| formula | system | theory | remark | isotropic ¹¹⁵In hyperfine coupling [MHz] | principal ¹¹⁵In hyperfine value (smallest in size) [MHz] | principal ¹¹⁵In hyperfine value (middle in size) [MHz] | principal ¹¹⁵In hyperfine value (largest in size) [MHz] |
|---|---|---|---|---|---|---|---|
| a-InGaZnO4 | In atom (neighbours O at 2.11, 2.11, 2.14, 2.17 and 2.20 Å; nearest metal Ga at 3.07 Å; 4.45 Å from the defect) at an O vacancy (charge +1; the missing O was bonded to 1 In, 1 Ga and 1 Zn; nearest metals Zn at 1.9 Å, Ga at 2.0 Å, In at 2.6 Å, Ga at 2.6 Å and In at 2.9 Å) | r2SCAN | not checked against measurements; a learned potential made the glass; it may ionize in a larger cell; this method's Ga and In couplings were 30 to 70% too small in two measured radicals; the isotropic part lacks core polarization; this form is never the stable one in HSE06 | 117 | 115 | 115 | 122 |